Computed values

Q: What does r2SCAN+rVV10 with HSE06 band edges give for a substitutional vanadium impurity at the tungsten site in 2H-WSe₂ (best-case growth conditions for incorporation, μ_V = -2.57 eV and μ_W = -1.82 eV with the elemental standard states as zero) (remark: the defect may not keep this charge in a larger cell; not checked against measurements)?
A: The E_f(q = +1, EF = E_VBM) is 0.88 eV.

Task: estimate the r2SCAN+rVV10 with HSE06 band edges result for the Pd_B defect in h-BN (best-case growth conditions for incorporation, μ_Pd = 0 eV and μ_B = -1.77 eV with the elemental standard states as zero) (remark: not converged with the cell's size; the defect may not keep this charge in a larger cell; an unsure finite-size correction; not checked against measurements).
Answer: E_f(q = +2, EF = E_VBM) 6.23 eV

Q: What does r2SCAN with HSE06 band edges give for the C_Zr defect in ordered Hf₀.₅Zr₀.₅O₂ in P2₁ (atomically ordered alloy, growth limit most favourable to defect formation, carbon and zirconium chemical potentials of -1.89 and -9.04 eV, respectively, measured from the elements) (remark: not checked against measurements)?
A: The E_f(q = +4, EF = E_VBM) is -0.75 eV, the E_f(q = +3, EF = E_VBM) is -0.13 eV, the E_f(q = +2, EF = E_VBM) is 0.54 eV, the E_f(q = 0, EF = E_VBM) is 2.11 eV, the E_f(q = -1, EF = E_VBM) is 6.87 eV and the E_f(q = -2, EF = E_VBM) is 10.15 eV.

Task: estimate the r2SCAN with HSE06 band edges result for the F_O defect in Pb₂ZrTiO₆ in R3m (site 9b, coordination Ti ×1, Zr ×1, d_avg = 2.05 Å, growth conditions minimizing the defect's E_form, μ_F − μ_F(element) = -3.87 eV, μ_O − μ_O(element) = -2.49 eV) (remark: not converged with the cell's size; not checked against measurements).
Answer: E_f(q = +1, EF = E_VBM) -1.96 eV and formation energy with the Fermi level at midgap -0.02 eV